Calculated properties

With ωB97M-V without VV10//ωB97X-D3(BJ), we obtain for gaseous W(CO)4(PF3) (name: tetracarbonyl(trifluorophosphine)tungsten) (remark: not checked against measurements) a mean static electronic polarisability of 20.6 Å^3.

Calculations on an isolated pair of neutral Ar and La atoms (lowest electronic state found, relative to the separate atoms) with scalar-relativistic MP2 (remark: not checked against measurements) yield an interaction energy at a separation of 1.5 Å of 30.50 eV, an interaction energy at a separation of 1.6 Å of 22.05 eV, an interaction energy at a separation of 1.8 Å of 11.21 eV, an interaction energy at a separation of 2 Å of 5.742 eV, an interaction energy at a separation of 2.4 Å of 1.495 eV and an interaction energy at a separation of 2.6 Å of 0.781 eV.

Calculations on tetragonal Al2Zn2Ca (space group I4/mmm) with r2SCAN (remark: not checked against measurements) yield a combined area of the spin-up and spin-down Fermi surfaces of 26.0 Å⁻², an average carrier speed at the Fermi level of 9.71 ×10⁵ m/s and a g(EF), electronic density of states per atom at the Fermi level of 0.335 states/(eV atom).

Calculations on dysprosium-doped wurtzite AlN (16.7% of cation sites) (fully relaxed, single Al40Dy8N48 SQS, single domain) with r2SCAN (remark: the same calculation in r2SCAN+rVV10 missed its lab check) yield a piezoelectric tensor component d33 of 8.4 pm/V, a piezoelectric tensor component d31 of -3.6 pm/V, a piezoelectric tensor component d15 of -3.8 pm/V and a thin-film piezoelectric coefficient d33,f along c, substrate-clamped of 5.56 pm/V.

Calculations on the reaction O-[C3H9Si]* + Hf(NMe2)4 → O-Hf(NMe2)3* + [C3H9Si]NMe2 (Hf(NMe2)4 = tetrakis(dimethylamido)hafnium) at a full inhibitor layer of methoxytrimethylsilane (bound by SiMe3(OMe) + H* → SiC3H9* + CH4O; 2.5 per nm²) on amorphous HfO2 surface bearing 6.7 OH groups per nm² (1.19 nm² surface unit cell, gas-phase pressure of 10 Pa) with transition-state theory on HSE06-D3(BJ)//r2SCAN+rVV10 (remark: not checked against measurements; an unconfirmed saddle; one patch of a glass that a learned potential made; other bonds change too; with estimated vibrations) yield a log10 of the rate constant from the adsorbed state in s⁻¹ at 250 °C of -12.1.

With r2SCAN, we obtain for ordinary oxygen site in the vicinity of the interface of amorphous HfO2 on amorphous InGa3Zn2O8 (2.6 Å into the amorphous InGa3Zn2O8 from interface 2, total charge +1, reaction: O-H → H on another O, sought towards the channel's middle) (remark: one path at one site in one model; only H's modes are counted, with one too many at the saddle; not checked against measurements) a ZPE correction to the forward barrier (H) of -0.101 eV, a forward-barrier shift from zero-point motion with deuterium of -0.072 eV, a ΔZPE of the reverse barrier with hydrogen of -0.086 eV, a zero-point shift of the backward barrier, ²H of -0.061 eV, a ZPE correction to the reaction energy (H) of -0.016 eV and a ΔE_ZPE (reaction, D) of -0.011 eV.

With HSE06, we obtain for Ga on Si's site next to a vacancy of Si in diamond cubic Si (space group Fd-3m) (charge -1, spin 1, about C3v symmetry, nucleus: Si with 4 Si at 2.35 to 2.37 Å, 2.37 Å from the atom with the most spin, mean of 6 alike) (remark: the isotropic part lacks core polarization) an isotropic ²⁹Si hyperfine parameter A_iso of -8.83 MHz and a ²⁹Si anisotropic HFCC A_aniso (A∥ = A_iso + 2A_aniso) of -2.20 MHz.

Calculations on lanthanum-doped wurtzite Al0.67Sc0.33N (4.17% of cation sites) (zero stress, one Al30Sc16La2N48 SQS supercell, best unconstrained minimum-energy path found for switching 48 f.u.) with PBEsol (remark: not checked against measurements) yield a ferroelectric switching barrier of 60.4 meV per formula unit.

With HSE06 on r2SCAN geometries, we obtain for an O atom (bonded to 3 Ga; 2.79 Å from the defect) (the higher in coupling of 2 such) at interstitial H (charge -1; as H on metal; nearest metals Ga at 1.5 Å, Ga at 2.3 Å, Ga at 3.0 Å, Ga at 3.4 Å and Ga at 3.5 Å) in a-Ga2O3 (remark: such values missed their lab check; a learned potential made the glass; usually not the lowest form at this charge; includes a lasting rearrangement of the glass) a ¹⁷O quadrupole coupling constant (C_Q) of 5.65 MHz.

With CCSD(T)//PBE0-D3(BJ), we obtain for the gas-phase reaction HfI4 + HF → HfFI3 + HI (remark: not checked against measurements; the barrier from the reactants' complex may be much higher) a single-step enthalpy of the transition state relative to separated reactants at 298 K of 14.7 kJ/mol.

With transition-state theory on optB88-vdW//r2SCAN+rVV10 (no better than guessing on published processes), we obtain for the initial uptake of HfCl4 after the inhibitor 2,2,6,6-tetramethyl-3,5-heptanedione (enol) (100 Pa; a layer with a one-molecule gap in each cell wherever it stays) on bare W(110) versus amorphous SiO2 with 4.1 OH per nm² (precursor at 10 Pa) (remark: r2SCAN+rVV10 missed its lab check on sticking probabilities; first steps on ideal surfaces, not a film's selectivity; one patch of a glass that a learned potential made; the slab has a lower form; this approach missed its lab check on selectivity; uptake on SiO2 may be too low; uptake on W(110) may be too high) a log10[uptake rate on W(110) / uptake rate on SiO2] at 150 °C of 0.0, a log10[uptake rate on W(110) / uptake rate on SiO2] at 250 °C of 0.0 and a log10[uptake rate on W(110) / uptake rate on SiO2] at 350 °C of 0.0.

Calculations on a surface Ru atom (bonded to H, 6 Al and 4 Ru; level with the adsorbate-free surface's top heavy atom) beside reacted HCl (split into Cl (on Al and Ru) and H (on Ru)) on clean (110) surface of RuAl (coverage 1.00 × 10¹⁴ cm⁻²) with r2SCAN ΔSCF on r2SCAN+rVV10 geometries (remark: its lab check passed, but had no case like this; its calibration, in a metal, may not carry over; other products may be lower) yield a Ru 3d5/2 BE (vs. EF, one-point calibration to experiment) of 278.60 eV.

Calculations on the reaction ZrF3Cl(g) + e⁻ → ZrF3⁻(g) + Cl(g) with r2SCAN-D4//ωB97X-D3(BJ) (remark: not checked against measurements) yield a thermochemical reaction threshold ΔE(0 K) of 4.29 eV.

Calculations on the surface step PF3(ads) → PF2(ads) + F(ads) on CsCl-structured RuSi(110) with mixed Ru/Si termination with harmonic transition-state theory on optB88-vdW//rev-vdW-DF2 (remark: the same calculation in rev-vdW-DF2 missed its lab check on barriers) yield a log10 of the rate constant of the forward reaction in s⁻¹ at 200 °C of 1.5, a log10 of the rate constant of the forward reaction in s⁻¹ at 300 °C of 3.5, a log10 of the rate constant of the forward reaction in s⁻¹ at 400 °C of 4.9, a log₁₀(k_−1/s⁻¹), reverse step, per site with θ = 1 for each reacting adsorbate, T = 300 °C of 2.6 and a log10 of the reactive sticking probability at 300 °C of -0.6.

Calculations on the vacancy–H complex (V(Al)–H(i)) in alpha-alumina (space group R-3c) (charge -2, atom: O with 1 H at 0.99 Å and 3 Al at 1.87 to 1.99 Å, 1.0 Å from the defect) with HSE06 ΔSCF on r2SCAN geometries (remark: such values missed their lab check) yield an O 1s core-level binding energy shift from the defect-free crystal of 0.82 eV.

With scalar-relativistic PBE0, we obtain for a pair of neutral K and Se atoms in vacuum (most stable electronic state found, E = 0 for the dissociated atoms) (remark: not checked against measurements) an interaction energy at a separation of 1.8 Å of 4.514 eV, an interaction energy at a separation of 2 Å of 1.015 eV, an interaction energy at a separation of 2.2 Å of -0.826 eV and an interaction energy at a separation of 2.4 Å of -1.728 eV.

Calculations on a C atom (bonded to 3 H and C) of intact adsorbed EtCOOH on clean (110) surface of NiAl (coverage 1.08 × 10¹⁴ cm⁻²) with r2SCAN on r2SCAN+rVV10 geometries (remark: the hole is probably overscreened in this small cell; a charge-transfer final state, so the main line may lie higher) yield an atoms-in-molecules (AIM) charge on C with the core vacancy present and its charge counted of -1.12 e and a Bader electrons gained by the adsorbate upon core-hole creation (overestimates the charge transfer) of 0.53.

With r2SCAN with semicore states, we obtain for an In atom (bonded to 5 O at 2.07 to 2.18 Å) in amorphous InGaZnO4 (defect-free, quenched sample 7) (remark: such values missed their lab check, which had only other elements; a learned potential made the glass) a ¹¹⁵In quadrupolar coupling constant C_Q of 191 MHz.

With DLPNO-CCSD(T)/CBS//B3LYP-D4 plus ωB97M-V/SMD solvation with no outer waters, we obtain for the formation of [GaCl3(H2O)] from [GaCl2(H2O)4]⁺ and Cl⁻ in aqueous solution with release of 3 H2O (remark: the same calculation in ωB97M-V/SMD missed its lab check; the method's mean absolute error on like measurements is 9.5 log units) a log K for binding at 25 °C of 15.2.

Calculations on Mo (space group Im-3m) (in uniaxial strain normal to (111), lateral lattice held) with RPBE (remark: not checked against measurements; in r2SCAN an instability sets in before the peak) yield an ideal strength with lateral strains fixed at zero (first peak in true stress) of 40.7 GPa and a nominal tensile strain at the stress maximum of 30 %.

With optB88-vdW//r2SCAN+rVV10, we obtain for the reaction C6H13S* → C6H12 + SH* at a full inhibitor layer of hexanethiol (bound by HexSH → C6H13S* + ½ H2; 5.7 per nm²) on Ru (0001), bare (1.57 nm² of surface per supercell) (remark: r2SCAN+rVV10 missed its lab check on layers' densities and losses; other bonds change too) a reaction energy ΔE, products fully separated of 2.08 eV and a byproduct desorption energy, E_des of 0.78 eV.

With transition-state theory with Eckart tunneling on ωB97M-V//ωB97X-D3(BJ), we obtain for the gas-phase reaction Si(CH3)3(N(CH3)2) + Si(OOH)(OSiH3)3 → Si(CH3)3(OOSi(OSiH3)3) + HN(CH3)2 (second reactant: a molecular model of a hydroperoxide; surface modeled: silica) (remark: not checked against measurements; part of the path wasn't followed, so the barrier may be higher; overstated, as the saddle lies below the reactants) a decadic logarithm of the fraction of reactive collisions in the infinite-pressure limit at 100 °C of -8.2, a decadic logarithm of the fraction of reactive collisions in the infinite-pressure limit at 200 °C of -8.4, a decadic logarithm of the fraction of reactive collisions in the infinite-pressure limit at 300 °C of -8.5 and a decadic logarithm of the fraction of reactive collisions in the infinite-pressure limit at 400 °C of -8.5.

With r2SCAN, we obtain for an O atom (bonded to 3 Ga at 1.87 to 1.98 Å) (the lower in coupling of 2 such) in amorphous In-Ga oxide (In:Ga = 1:5) (defect-free, quenched sample 1) (remark: such values missed their lab check; a learned potential made the glass) a ¹⁷O quadrupole coupling constant (C_Q) of 6.33 MHz and an EFG asymmetry parameter η of 0.19.

Calculations on As on the Be site in bromellite (beryllium oxide) with G0W0@r2SCAN + r2SCAN relaxation energies (remark: an unsure finite-size correction; a charge may not be stable; the host's gap may be too narrow; not converged with the cell's size; not checked against measurements) yield a (3+/2+) thermodynamic transition level above the valence band edge of 3.85 eV and a (2+/1+) thermodynamic transition level above the valence band edge of 3.78 eV.

Calculations on substitutional Mg solute on the Al site at a coherent (111) twin boundary in cubic scandium trialuminide (Al3Sc) (space group Pm-3m) (twin and matrix are mirror images) with r2SCAN (VASP) (remark: not checked against measurements; the reference site may not be converged) yield a segregation energy at the site closest to the fault plane (negative = bound) of 0.040 eV and a minimum segregation energy among sites near the fault, negative if attractive of 0.014 eV.

Calculations on the vapor-phase conversion of Ru(CO)3 into RuH(NH2)(CO)3 via NH3 oxidative addition with transition-state theory with Eckart tunneling on PW6B95-D3(BJ)//ωB97X-D3(BJ) (remark: the same calculation in ωB97M-V missed its lab check on rates; overstated, as the saddle lies below the reactants; may be far slower at low pressure) yield a log₁₀[k∞(100 °C)/(cm³ molec⁻¹ s⁻¹)] of -11.6, a log₁₀[k∞(200 °C)/(cm³ molec⁻¹ s⁻¹)] of -12.1, a log₁₀[k∞(300 °C)/(cm³ molec⁻¹ s⁻¹)] of -12.3 and a log₁₀[k∞(400 °C)/(cm³ molec⁻¹ s⁻¹)] of -12.5.

With RPBE on r2SCAN geometries, we obtain for a substitutional Mo impurity in cubic tantalum (Ta) (space group Im-3m) (remark: not checked against measurements) a solution energy of Mo relative to bulk Mo of -0.34 eV.

Calculations on vacancy-mediated migration of Fe in orthorhombic nickel monosilicide (NiSi) (space group Pnma) (Ni sublattice, paired with V_Ni, lattice parameters b < a < c) with RPBE on r2SCAN geometries (remark: not checked against measurements) yield an Eb(solute–vacancy), with Eb > 0 for attraction of 0.04 eV.

Calculations on crystalline InGaZnO4 (R3m) at a substitutional Ta doping level of 3.1×10²¹/cm³ (Zn-site fraction 25%) (Ga/Zn layer-ordered crystal, periodic neutral dopants on Cs sites, pristine r2SCAN cell, no SOC) with r2SCAN (remark: not checked against measurements; another form is close in energy, and other methods may prefer it) yield a magnetic moment per impurity atom of 1.18 μB, a local magnetic moment of Ta of 0.77 μB and a magnetic moment on the atoms neighboring Ta of 0.03 μB.

With r2SCAN, we obtain for the vacancy–H complex (V(La)–H(i)) in hexagonal lanthanum oxide (space group P-3m1) (lowest-energy configuration for each charge state) (remark: the pair may not be bound; not checked against measurements) a minimum eigenvalue of the elastic dipole tensor P(q = -4), electron chemical potential at the VBM (positive for a defect that expands the host) of 6.2 eV, an elastic dipole P_mid (intermediate eigenvalue, positive for outward expansion of the crystal), charge -4, EF = VBM of 21.0 eV and an elastic dipole tensor, max. principal value (q = -4, EF at VBM, > 0 for expansion) of 21.2 eV.

Calculations on the reaction CH2CHC* → CHCHC* + H* on Si-terminated HfSi(210) (axes b < c < a) with harmonic transition-state theory on rev-vdW-DF2 (remark: this method missed its lab check on barriers) yield a log10 of the rate constant of the forward reaction in s⁻¹ at 200 °C of 3.3, a log10 of the rate constant of the forward reaction in s⁻¹ at 300 °C of 4.9, a log10 of the rate constant of the forward reaction in s⁻¹ at 400 °C of 6.0 and a log₁₀(k_−1/s⁻¹), reverse step, per site with θ = 1 for each reacting adsorbate, T = 300 °C of 5.4.

With r2SCAN+rVV10, we obtain for normal Hf-O bond near the interface of a-HfO2 on a-In2O3 (2.0 Å into the amorphous HfO2 from interface 1, total charge 0, reaction: among the atoms of Hf-O + HF, a step that breaks In-O, In-O, In-O, In-O, In-O, Hf-O, Hf-O, Hf-F, Hf-O, Hf-O and Hf-F and forms In-O, In-O, In-O, In-O, Hf-O, Hf-O, Hf-F, Hf-F, Hf-O and Hf-O) (remark: one path at one site in one model; a more direct path may be much lower; may include a change elsewhere in the stack; not checked against measurements) a transition-state energy relative to the isolated neutral site and gas-phase HF of 0.12 eV.